Simulation summary

rev-vdW-DF2//r²SCAN+rVV10 predicts that the reaction Ru(EtCp)2 → C14H17Ru* + H* (dissociative adsorption) on clean Ir(111) (A = 1.02 nm² per surface cell) (remark: not checked against measurements) has an E_ads before reaction (negative = bound) of -1.03 eV.
spin-polarized r²SCAN+rVV10 on geometries relaxed without spin predicts that an MFM capacitor at V = 0 (film: Pca21 Hf₀.₅Zr₀.₅O₂ (001), both electrodes: TiN (111) with Ti termination) (8 cation planes thick, ordered alloy, rock-salt TiN strained to fit the film, abrupt single-domain model, polarization counted from cubic fluorite, with Ta in place of the metal of the electrode's first plane at its top interface, at the bottom electrode) (remark: the same calculation in r2SCAN+rVV10 missed its lab check; includes any change in the interface's bonding) has an electron barrier with polarization pointing away from the electrode minus that with it pointing toward the electrode of 0.53 eV.
optB88-vdW//rev-vdW-DF2 gives AlH(CH3)2 adsorbed on Al-terminated RuAl(100) precovered with 1.9 tmm per nm² (1.07 nm² cell, tmm: trimethylenemethane) (remark: the same calculation in rev-vdW-DF2 missed its lab check on clean surfaces) a chemisorption or physisorption energy (negative if bound) of -2.01 eV and a coverage-induced change in adsorption energy from the clean surface (positive if weaker) of -0.03 eV.
HSE06 hybrid DFT predicts that the W_Ti defect in rutile titanium(IV) oxide (charge 0, spin 1, about Cs symmetry, nucleus: Ti with 6 O at 1.99 to 2.06 Å, with the most spin) (remark: hardly checked against measurements for such a metal; the orbital term is left out, and may be large) has an axial component of the ⁴⁷Ti hyperfine tensor, (A∥ − a_iso)/2 of 7.05 MHz.